Simulation summary

Cs2RbRhCl6 (space group Fm-3m) / HISS+SOC / theoretical direct band gap 4.359 eV
kesterite Ag2ZnSiS4 / r²SCAN+D3(BJ)-ATM / theoretical direct band gap 2.280 eV; vs experimental value: Ag2ZnSiS4 (Pc): optical gap 3.28 eV
InAl4PSb4 (space group I-4) / HSE06 / theoretical direct band gap 2.078 eV
RbTlO2 (space group R3m), in the KTlO2 lattice / WC / theoretical direct band gap 1.211 eV
tetragonal barium tungstate, external pressure of 1.5 GPa / optPBE-vdW / theoretical direct band gap 4.607 eV
SiGe (space group P3m1) / WC / theoretical direct band gap 0.620 eV
Ca3SeC3 (space group P-6m2) / rev-vdW-DF2 / theoretical direct band gap 1.972 eV
Sc2AlInO6 (space group P2_1/c) / r²SCAN0+SOC / theoretical direct band gap 7.248 eV
La5LiS8 (space group I-4) / HSE06 / theoretical direct band gap 2.807 eV
Lu2PbBr2 (space group R-3m) / HSE06+D3(BJ) / theoretical direct band gap 1.039 eV
ScAlN2 (space group R-3m), +2% equibiaxial strain in (0001) / HSE06 / theoretical direct band gap 2.857 eV
MgBi4O8 (space group P-1), +1% equibiaxial strain in (001) / HSE06 / theoretical direct band gap 2.096 eV / E_strain 1.529 meV/atom / average in-plane normal stress (+ tensile, − compressive) 1.598 GPa
BeZn3Se4 (space group Pm) / vdW-DF2 / theoretical direct band gap 1.119 eV
Sr2CaS3 (space group P-3m1) / HSE06 / theoretical direct band gap 4.077 eV
CsScO2 (space group P6_3/mmc) / HSE06 / theoretical direct band gap 4.394 eV / directionally averaged hole effective mass (harmonic mean) 1.037 m0 / Hill-averaged shear modulus GH 53.53 GPa / E_Hill 136.5 GPa / c11 223.8 GPa / c12 71.92 GPa
Cd3Hg3Se2Te4 (space group Cm) / r2SCAN / theoretical direct band gap 0.213 eV
CsLaTe2 (space group R3m) / vdW-DF-C09 / theoretical direct band gap 2.098 eV
AcHgO6I (space group P312) / DD-PBE0+SOC / theoretical direct band gap 4.000 eV
Zn2WMoN4 (space group P-6m2) / HSE06 / theoretical direct band gap 2.311 eV
Ga2SiSe (space group I-42d), (100)-plane biaxial strain: +1%, cell clamped out of plane / LDA / theoretical direct band gap 0.824 eV
MgScNO (space group Pmma) / HSE06 / theoretical direct band gap 3.339 eV
In3GaP3As (space group Amm2), +1% equibiaxial strain in (001) / HSE06 / theoretical direct band gap 1.128 eV / E_strain 1.561 meV/atom / average in-plane normal stress (+ tensile, − compressive) 0.992 GPa
strontium disulfide (SrS2) (space group I4/mcm) / HSE06 / theoretical direct band gap 3.017 eV
KSc2NbO6 (space group C2/m), on the lattice of KY2NbO6 / DD-RSH-CAM / theoretical direct band gap 6.248 eV
silicon (Si) (space group P2_1/m), external pressure of 4 GPa / TASK / theoretical direct band gap 0.600 eV; vs experimental value: Si (phase not stated) at ambient pressure: smallest direct gap 3.4 eV (4.2 K, at Γ point)
Rb2CdO2 (space group I4/mmm) / PBEsol / theoretical direct band gap 1.656 eV
hexagonal delafossite YCuO2, external pressure of 10 GPa / HSE06 / theoretical direct band gap 4.224 eV
zirconium trisulfide (ZrS3) (space group P2_1/m), -3% uniaxial deformation along [010] / HSE06+D3(BJ) / theoretical direct band gap 1.673 eV / E_strain 9.077 meV/atom / applied uniaxial stress (σ > 0 for tension) -5.035 GPa; vs experimental value: unstrained ZrS3 (ZrSe3 type, P21/m): smallest direct gap 2.57 eV (single crystal, E perpendicular to b, optical absorption)
lead(II) bromide (PbBr2) (space group P3m1) / DD-RSH-CAM / theoretical direct band gap 4.055 eV; vs experimental value: PbBr2 (Pnma): band gap 4.23 eV (from exciton spectrum)
stannous oxide (SnO) (space group Pca2_1), external pressure of 6 GPa / HISS / theoretical direct band gap 2.398 eV; vs experimental value: SnO (P4/nmm) at ambient pressure: smallest direct gap 2.5 eV
t-zirconium dioxide, +3% [100] uniaxial strain, lateral dimensions fixed / r2SCAN / theoretical direct band gap 4.450 eV; vs experimental value: ZrO2 (tetragonal, P42/nmc): smallest direct gap 5.87 eV (film, nanostructure, 5 nm layers in Al2O3 nanolaminate, Al2O3 absorption subtracted, optical transmission and reflection)
Al3P2Sb (space group I-4m2), +1% uniaxial strain along [001] / GW (G0W0@r²SCAN) / theoretical direct band gap 2.007 eV